Computed values

We ran PBEsol on the (11-20) surface of AlGeP [P3m1] (7.8 Å film) and found that its calculated min. direct gap is 0.590 eV.

When PdW31 [Fm-3m] is calculated with LDA, the N(E) within ~0.4 eV of EF is 0.537 states/eV per atom.

When the CoTiRhSe4 (010) surface [Cm] (5.2 Å thick film) is calculated with HSE06, the maximum atom-resolved spin moment is 2.223 μ_B.

When N-site P (next to 4 Ti) in ZrTi2N2O3 [C2/m] (1/12 substitution) is calculated with PBEsol+DMFT, the largest long-lived d-shell local moment in the paramagnetic state is 0.033 μ_B and the instantaneous d-shell moment (maximum over sites) is 1.297 μ_B.

When In-site Pb (10-fold site) in Au6AgIn2Sb [Cm] (1/6 substitution) is calculated with HSE06, the N(E) within ~0.4 eV of EF is 0.255 states/eV per atom.

When Ge substituting for Al in La5Pd2Al [Fmmm] (1 in 4) is calculated with HSE06, the N(E) within ~0.4 eV of EF is 0.850 states/eV per atom.

When the Mg4ScSe5 (001) surface [I4/mmm] (13.7 Å thick film) is calculated with SOGGA (remark: doubtful: it includes the strain energy of another functional's geometry), the γ_surf is 0.45 J/m^2.

When YPdAs [Pnma] is calculated with SevenNet-l3i5 (machine-learned potential), the V/N is 19.5 A^3/atom.